DFT (r2SCAN) gives La3Ag3Sc4Ge6O24 (I4122) a formation enthalpy of -2.56 eV atom⁻¹. DFT (r2SCAN) predicts that triclinic Sr2Se7O16 (P1, no. 1) has a formation enthalpy of -1.23 eV atom⁻¹.